compound, case, functional, remark, result
melt-quenched amorphous InGaZnO4 (quench rate 270 K/ps), "In atom (with a share of the trapped electrons; neighbours O at 2.08, 2.13, 2.21 and 2.30 Å; nearest metal Zn at 2.96 Å; 1.92 Å from the defect) at an O vacancy (charge 0; the missing O was bonded to 2 In and 2 Zn; nearest metals Zn at 1.7 Å, In at 1.9 Å, In at 2.1 Å, Zn at 2.6 Å and Zn at 3.2 Å)", LAK on r2SCAN geometries, "such values missed their lab check, which had only other elements; a learned potential made the glass", ¹¹⁵In NQCC (C_Q) 246 MHz; asymmetry parameter of the nuclear quadrupole interaction 0.42
amorphous In2O3, "In atom (bonded to 5 O at 2.03 to 2.24 Å), defect-free, melt-quenched sample 2", r²SCAN, "such values missed their lab check, which had only other elements; a learned potential made the glass", ¹¹⁵In NQCC (C_Q) -172 MHz; asymmetry parameter of the nuclear quadrupole interaction 0.36
amorphous In-Ga-Zn-O (In:Ga:Zn = 2:2:1), "In atom (bonded to 5 O at 2.07 to 2.28 Å), defect-free, melt-quenched sample 6", r²SCAN, "such values missed their lab check, which had only other elements; a learned potential made the glass", ¹¹⁵In NQCC (C_Q) -202 MHz; asymmetry parameter of the nuclear quadrupole interaction 0.85
amorphous In-Ga-Zn-O (In:Ga:Zn = 3:2:1), "In atom (bonded to 6 O at 2.13 to 2.25 Å), defect-free, melt-quenched sample 1", r²SCAN, "such values missed their lab check, which had only other elements; a learned potential made the glass", ¹¹⁵In NQCC (C_Q) 90 MHz; asymmetry parameter of the nuclear quadrupole interaction 0.40
non-crystalline In-Zn oxide of metal composition In:Zn = 1:1, "In atom (bonded to 5 O at 2.07 to 2.33 Å), defect-free, melt-quenched sample 3", LAK on r2SCAN geometries, "such values missed their lab check, which had only other elements; a learned potential made the glass", ¹¹⁵In NQCC (C_Q) 236 MHz
amorphous In-Ga-Zn-O (In:Ga:Zn = 4:1:1), "In atom (bonded to 5 O; 3.85 Å from the defect) at an O vacancy (charge +2; the missing O was bonded to 3 In and 1 Ga; nearest metals Ga at 2.1 Å, In at 2.5 Å, In at 2.5 Å, In at 2.6 Å and Zn at 2.8 Å)", HSE06 on r2SCAN geometries, "such values missed their lab check, which had only other elements; a learned potential made the glass; the sign means little, as η is near 1", ¹¹⁵In NQCC (C_Q) -394 MHz
amorphous In-Ga-Zn-O (In:Ga:Zn = 4:2:3), "In atom (neighbours O at 2.10, 2.19, 2.28, 2.32 and 2.42 Å; H at 1.77 Å; nearest metal Ga at 3.10 Å; 1.77 Å from the defect) at interstitial H (charge -1; as H on metal; nearest metals In at 1.8 Å, In at 2.2 Å, Zn at 2.4 Å, In at 2.5 Å and In at 3.1 Å)", HSE06 on r2SCAN geometries, "such values missed their lab check, which had only other elements; a learned potential made the glass; usually not the lowest form at this charge", ¹¹⁵In NQCC (C_Q) -406 MHz; asymmetry parameter of the nuclear quadrupole interaction 0.25
amorphous In-Ga-Zn oxide (In:Ga:Zn = 2:1:1), "In atom (bonded to 6 O; 3.60 Å from the defect) at interstitial H (charge -1; as a hydroxyl; nearest metals Zn at 2.4 Å, Ga at 2.9 Å, In at 2.9 Å, In at 2.9 Å and In at 3.0 Å)", HSE06 on r2SCAN geometries, "such values missed their lab check, which had only other elements; a learned potential made the glass; it may ionize in a larger cell; metals trap two of the electrons, and in HSE06 such forms are almost never as stable as charge +1", ¹¹⁵In NQCC (C_Q) 238 MHz
amorphous In-Ga-Zn-O (In:Ga:Zn = 10:1:1), "In atom (bonded to 5 O; 3.51 Å from the defect) at interstitial H (charge -1; as H on metal; nearest metals In at 2.0 Å, In at 2.0 Å, In at 2.5 Å, In at 3.0 Å and Zn at 3.1 Å)", r²SCAN, "such values missed their lab check, which had only other elements; a learned potential made the glass; usually not the lowest form at this charge", ¹¹⁵In NQCC (C_Q) 79 MHz; asymmetry parameter of the nuclear quadrupole interaction 0.37
amorphous In-Ga-Zn-O (In:Ga:Zn = 3:1:2), "In atom (bonded to 5 O; 3.01 Å from the defect) at interstitial H (charge -1; as a hydroxyl; nearest metals In at 2.6 Å, In at 2.7 Å, In at 3.0 Å, In at 3.0 Å and In at 3.1 Å)", r²SCAN, "such values missed their lab check, which had only other elements; a learned potential made the glass; the structure isn't a minimum in HSE06; it may ionize in a larger cell; metals trap two of the electrons, and in HSE06 such forms are almost never as stable as charge +1; includes a lasting rearrangement of the glass", ¹¹⁵In NQCC (C_Q) 177 MHz; asymmetry parameter of the nuclear quadrupole interaction 0.72
amorphous In-Ga oxide (In:Ga = 1:1), "In atom (bonded to 5 O; to 6 O without the defect; 2.54 Å from the defect) at an O vacancy (charge 0; the missing O was bonded to 3 In and 1 Ga; nearest metals Ga at 1.7 Å, In at 2.0 Å, In at 2.5 Å, In at 2.7 Å and In at 3.2 Å)", HSE06 on r2SCAN geometries, "such values missed their lab check, which had only other elements; a learned potential made the glass; it may ionize in a larger cell", ¹¹⁵In NQCC (C_Q) -145 MHz
amorphous In-Zn oxide (In:Zn = 5:1), "In atom (bonded to 4 O; 2.99 Å from the defect) at an O vacancy (charge 0; the missing O was bonded to 3 In and 1 Zn; nearest metals In at 1.8 Å, Zn at 2.4 Å, In at 2.6 Å, In at 2.7 Å and In at 3.0 Å)", LAK on r2SCAN geometries, "such values missed their lab check, which had only other elements; a learned potential made the glass; it may ionize in a larger cell", ¹¹⁵In NQCC (C_Q) 280 MHz
non-crystalline In-Zn oxide of metal composition In:Zn = 1:2, "In atom (with a share of the trapped electrons; neighbours O at 2.14, 2.16, 2.21 and 2.21 Å; H at 2.37 Å; nearest metal In at 3.00 Å; 2.37 Å from the defect) at an O vacancy holding one H (charge -1; as H on metal; the missing O was bonded to 2 In and 2 Zn; nearest metals Zn at 1.9 Å, Zn at 2.0 Å, In at 2.2 Å, In at 2.4 Å and Zn at 3.3 Å)", HSE06 on r2SCAN geometries, "such values missed their lab check, which had only other elements; a learned potential made the glass; it may ionize in a larger cell; metals trap two of the electrons, and in HSE06 such forms are almost never as stable as charge +1", ¹¹⁵In NQCC (C_Q) 226 MHz; asymmetry parameter of the nuclear quadrupole interaction 0.16
non-crystalline In-Ga oxide of metal composition In:Ga = 3:1, "In atom (bonded to 6 O; 3.55 Å from the defect) at interstitial H (charge +1; as a hydroxyl; nearest metals In at 2.7 Å, In at 2.8 Å, In at 2.8 Å, Ga at 3.0 Å and In at 3.2 Å)", LAK on r2SCAN geometries, "such values missed their lab check, which had only other elements; a learned potential made the glass; includes a lasting rearrangement of the glass", ¹¹⁵In NQCC (C_Q) -140 MHz
amorphous In-Ga-Zn oxide (In:Ga:Zn = 1:3:2), "In atom (bonded to 4 O and 1 H; to 5 O without the defect; 1.83 Å from the defect) at an O vacancy holding one H (charge -1; as H on metal; the missing O was bonded to 2 In, 1 Ga and 1 Zn; nearest metals Ga at 1.8 Å, In at 1.9 Å, Zn at 2.6 Å, In at 3.0 Å and Ga at 3.6 Å)", HSE06 on r2SCAN geometries, "such values missed their lab check, which had only other elements; a learned potential made the glass; it may ionize in a larger cell; metals trap two of the electrons, and in HSE06 such forms are almost never as stable as charge +1", ¹¹⁵In NQCC (C_Q) 191 MHz
amorphous In-Ga-Zn-O (In:Ga:Zn = 1:1:2), "In atom (bonded to 6 O; 3.92 Å from the defect) at an O vacancy holding one H (charge -1; as H on metal; the missing O was bonded to 3 In and 1 Zn; nearest metals Zn at 1.9 Å, In at 2.2 Å, In at 2.6 Å, In at 3.1 Å and Zn at 3.7 Å)", r²SCAN, "such values missed their lab check, which had only other elements; a learned potential made the glass; metals trap two of the electrons, and in HSE06 such forms are almost never as stable as charge +1; includes a lasting rearrangement of the glass", ¹¹⁵In NQCC (C_Q) 166 MHz; asymmetry parameter of the nuclear quadrupole interaction 0.73